{"compound": "Cl1 Cs1 Sr1 Te1", "space_group": "P4/nmm", "method": "r2SCAN+rVV10", "theoretical density [g cm⁻³]": 4.16, "energy relative to competing phases [meV atom⁻¹]": 55, "crystal binding energy relative to isolated atoms [eV/atom]": 3.77}
{"compound": "Co3 Ru1 Sb8", "space_group": "P2/m", "method": "r²SCAN", "theoretical density [g cm⁻³]": 8.47, "energy relative to competing phases [meV atom⁻¹]": 43, "crystal binding energy relative to isolated atoms [eV/atom]": 3.53, "total DOS at the Fermi energy [per eV per atom]": 0.21}
{"compound": "Cs2 F6 Hg1 Pd1", "space_group": "Fm-3m", "method": "r²SCAN", "site magnetic moment (max.) [Bohr magnetons]": 1.34, "spontaneous magnetization [T]": 0.00, "energy gain of the FM state over the most stable alternative spin configuration [meV per magnetic atom]": -56}
{"compound": "Cs3 F4 Tl1", "space_group": "I4/mmm", "method": "r2SCAN+rVV10", "magnetic moment per atom [Bohr magnetons per atom]": 0.0}